With DFT (r2SCAN), we obtain for Y at a substitutional site in diamond-cubic Ge [Fd3̄m, no. 227] (experimental lattice constants, q = -1) (remark: such values missed their lab check; one k-point can split like atoms by about 0.3 eV) an initial-state Ge 2p binding-energy shift from the perfect crystal (one atom 1.5 Å from the defect's centre) of -0.56 eV, an initial-state Ge 2p binding-energy shift from the perfect crystal (mean over 3 atoms 2.5 Å from the defect's centre) of -0.23 eV, an initial-state Ge 2p binding-energy shift from the perfect crystal (mean over 3 atoms 3.9 Å from the defect's centre) of -0.82 eV, an initial-state Ge 2p binding-energy shift from the perfect crystal (mean over 5 atoms 4.0 Å from the defect's centre) of -0.11 eV, an initial-state Ge 2p binding-energy shift from the perfect crystal (mean over 2 atoms 4.6 Å from the defect's centre) of -0.08 eV and an initial-state Ge 2p binding-energy shift from the perfect crystal (mean over 4 atoms 4.7 Å from the defect's centre, the lower in value of 2 sorts there) of -0.28 eV.